Simulation summary

1. a-In–Ga–Zn–O with cation ratio In:Ga:Zn = 1:1:2, Ga atom (bonded to 4 O at 1.84 to 1.91 Å), defect-free, quenched sample 3: DFT-r2SCAN (remark: such values missed their lab check; a learned potential made the glass; the sign means little, as η is near 1) quadrupole coupling C_Q of ⁷¹Ga -11.4 MHz, field-gradient asymmetry η 0.97
2. a shorted capacitor of wurtzite Al0.67Sc0.33N (0001) between Al(111) electrodes, 6 cation planes thick, ordered alloy with zigzag chains of the rarer cation, fcc Al strained to fit the film, abrupt single-domain model: PBEsol with a finer k-mesh on r2SCAN+rVV10 geometries (remark: the same calculation in HSE06 missed its lab check; the film is so thin that its interfaces distort its middle; an electrode reconstructed) electron barrier (interface that the polarization points away from) 0.66 eV, electron barrier (interface that the polarization points toward) 0.84 eV, hole barrier (interface that the polarization points away from) 2.12 eV, hole barrier (interface that the polarization points toward) 1.94 eV